DFT results

[DFT (LDA)] NbW3Se8 (niobium tungsten selenide) [Pm] (remark: doubtful: it includes the strain energy of another functional's geometry): ΔHf = -0.57 eV per atom
[DFT-PBE] Sn3PbSe4 [Pm-3m]: ΔHf = -0.46 eV per atom
[MACE-MPA-0 (machine-learned potential)] HfSn2S5Se [Cm] (remark: doubtful: it includes the strain energy of another functional's geometry): ΔHf = -0.74 eV per atom
[PBE+D4] H4MgZnO4 [C2/m]: ΔHf = -1.51 eV per atom
[DFT-PBEsol] LiInO2 (lithium indium oxide) [R-3m]: ΔHf = -1.81 eV per atom
[DFT (r2SCAN)] Ga4CO4 [Cmc21] (remark: doubtful: it includes the strain energy of another functional's geometry): ΔHf = -1.46 eV per atom
[DFT-PBEsol] NbAsP [C2/m]: ΔHf = -0.69 eV per atom
[DFT-PBE] AlInO3 [R32] (remark: doubtful: it includes the strain energy of another functional's geometry): ΔHf = -2.14 eV per atom